DFT results

We ran HSE06 + SOC on PtNa2C2 (P-3m1, trigonal) and found that its intrinsic carrier concentration n_i at room temperature is 1.4e+14 per cm³, its intrinsic carrier concentration n_i at T = 600 K is 1.8e+17 per cm³ and its intrinsic carrier concentration n_i at T = 900 K is 2.7e+18 per cm³.
When Cu2TeSe3 (Cc) is calculated with r²SCAN + SOC (remark: The undoped crystal's own electrons and holes change the coefficient by 10 μV/K or more up to 10¹⁹ per cm³ at 600 K and up to 10²⁰ at 900 K, and the second set's often at heavier doping and lower temperature too. Those values hang on the gap, and on giving electrons and holes the same relaxation time. r2SCAN usually makes a gap too narrow. HSE06 gives these bands a gap of 0.97 eV), the intrinsic carrier concentration n_i at room temperature is 6.4e+15 per cm³, the intrinsic carrier concentration n_i at T = 600 K is 1.7e+18 per cm³ and the intrinsic carrier concentration n_i at T = 900 K is 1.8e+19 per cm³.
We ran r²SCAN + SOC on GaCdAgTe3 (Cm, monoclinic) (remark: The undoped crystal's own electrons and holes change the coefficient by 10 μV/K or more up to 10¹⁹ per cm³ at 600 K and up to 10¹⁹ at 900 K, and the second set's often at heavier doping and lower temperature too. Those values, of which some even have their sign reversed, hang on the gap, and on giving electrons and holes the same relaxation time. r2SCAN usually makes a gap too narrow. HSE06 gives these bands a gap of 0.61 eV) and found that its intrinsic carrier concentration n_i at room temperature is 2.3e+16 per cm³, its intrinsic carrier concentration n_i at T = 600 K is 8.9e+17 per cm³ and its intrinsic carrier concentration n_i at T = 900 K is 5.3e+18 per cm³.
When BiCa4SbO (I4mm, tetragonal) is calculated with HSE06 + SOC, the intrinsic carrier concentration n_i at T = 600 K is 4.1e+14 per cm³ and the intrinsic carrier concentration n_i at T = 900 K is 3e+16 per cm³.
We ran r²SCAN + SOC on YVO8Se2 (Aem2, orthorhombic) and found that its intrinsic carrier concentration n_i at T = 900 K is 5.9e+16 per cm³.
We ran r²SCAN + SOC on SnMgAg2S4 (P-42m, tetragonal) (remark: The undoped crystal's own electrons and holes change the coefficient by 10 μV/K or more up to 10¹⁹ per cm³ at 900 K, and the second set's often at heavier doping and lower temperature too. Those values hang on the gap, and on giving electrons and holes the same relaxation time. r2SCAN usually makes a gap too narrow. HSE06 gives these bands a gap of 1.58 eV) and found that its intrinsic carrier concentration n_i at T = 600 K is 6.8e+15 per cm³ and its intrinsic carrier concentration n_i at T = 900 K is 3.2e+17 per cm³.
When AlPt2Hf2Sb (I-42d, tetragonal) is calculated with HSE06 + SOC, the intrinsic carrier concentration n_i at T = 600 K is 7.2e+14 per cm³ and the intrinsic carrier concentration n_i at T = 900 K is 8.8e+16 per cm³.
We ran r²SCAN + SOC on B1 CaPo (remark: The undoped crystal's own electrons and holes change the coefficient by 10 μV/K or more up to 10¹⁸ per cm³ at 900 K, and the second set's often at heavier doping and lower temperature too. Those values hang on the gap, and on giving electrons and holes the same relaxation time. r2SCAN usually makes a gap too narrow. HSE06 gives these bands a gap of 1.21 eV) and found that its intrinsic carrier concentration n_i at T = 600 K is 3.6e+15 per cm³ and its intrinsic carrier concentration n_i at T = 900 K is 1.6e+17 per cm³.
We ran r²SCAN + SOC on SnZnCu2Te2Se2 (C2, monoclinic) (remark: The undoped crystal's own electrons and holes change the coefficient by 10 μV/K or more up to 10¹⁹ per cm³ at 300 K, up to 10²⁰ at 600 K and up to 10²⁰ at 900 K, and the second set's often at heavier doping and lower temperature too. Those values, of which some even have their sign reversed, hang on the gap, and on giving electrons and holes the same relaxation time. r2SCAN usually makes a gap too narrow. HSE06 gives these bands a gap of 0.50 eV) and found that its intrinsic carrier concentration n_i at room temperature is 3.7e+18 per cm³, its intrinsic carrier concentration n_i at T = 600 K is 1.8e+19 per cm³ and its intrinsic carrier concentration n_i at T = 900 K is 4.6e+19 per cm³.
We ran r²SCAN + SOC on Ca3Ga2As4 (Pnnm) (remark: The undoped crystal's own electrons and holes change the coefficient by 10 μV/K or more up to 10¹⁸ per cm³ at 600 K and up to 10¹⁹ at 900 K, and the second set's often at heavier doping and lower temperature too. Those values, of which some even have their sign reversed, hang on the gap, and on giving electrons and holes the same relaxation time. r2SCAN usually makes a gap too narrow. HSE06 gives these bands a gap of 0.77 eV) and found that its intrinsic carrier concentration n_i at room temperature is 1.1e+14 per cm³, its intrinsic carrier concentration n_i at T = 600 K is 9.5e+16 per cm³ and its intrinsic carrier concentration n_i at T = 900 K is 1.5e+18 per cm³.
When Ge2TeS (P2_1/m, monoclinic) is calculated with HSE06 + SOC, the intrinsic carrier concentration n_i at T = 600 K is 1.2e+16 per cm³ and the intrinsic carrier concentration n_i at T = 900 K is 4.8e+17 per cm³.
We ran r²SCAN + SOC on Nb2NiSe2S4 (C2/m) (remark: The undoped crystal's own electrons and holes change the coefficient by 10 μV/K or more up to 10²¹ per cm³ at 300 K, up to 10²¹ at 600 K and up to 10²¹ at 900 K, and the second set's often at heavier doping and lower temperature too. Those values, of which some even have their sign reversed, hang on the overlap, and on giving electrons and holes the same relaxation time. r2SCAN can close a real gap. HSE06 gives these bands no gap) and found that its intrinsic carrier concentration n_i at room temperature is 1.1e+21 per cm³, its intrinsic carrier concentration n_i at T = 600 K is 1.1e+21 per cm³ and its intrinsic carrier concentration n_i at T = 900 K is 1.1e+21 per cm³.